[DFT (r2SCAN)] AgTiF6 [P-1, No. 2], start: r²SCAN: Eg (r2SCAN starting point of G0W0) = 1.07 eV
[DFT (r2SCAN)] Ca2LaRuO6 [Pc, No. 7], start: r²SCAN: Eg (r2SCAN starting point of G0W0) = 1.54 eV
[DFT (r2SCAN)] SnVO4 [Cmmm], start: r²SCAN: Eg (r2SCAN starting point of G0W0) = 0.58 eV